r2SCAN run on HfC (Fm-3m), Rh_{i} migration finished: Bader charge of Rh (at the transition state) = -0.36 e, magnetic moment of Rh (at the transition state) = 0 μB, relaxation volume (at the transition state) = 24.3 Å³, shortest Rh-C distance (at the transition state) = 1.95 Å, shortest Rh-Hf distance (at the transition state) = 2.15 Å
r2SCAN run on TaN (P-62m), substitutional Rh impurity at the Ta site (RhTa), most stable of the symmetry-inequivalent sites finished: Bader charge of Rh = -0.12 e, magnetic moment of Rh = 0 μB, relaxation volume = -0.1 Å³, shortest Rh-N distance = 2.13 Å, shortest Rh-Ta distance = 2.41 Å
r2SCAN run on an extra Rh atom in amorphous Si2N2O, charge 0, mean over cells (remark: a learned potential made the glass; the guest binds to a flaw of the glass in some cells) finished: Bader charge of Rh (at the start of migration) = -0.11 e, net spin moment (at the start of migration) = 1 μB, distance from Rh to its nearest atom (at the start of migration) = 2.10 Å, strain energy of the glass (at the start of migration) = 2.00 eV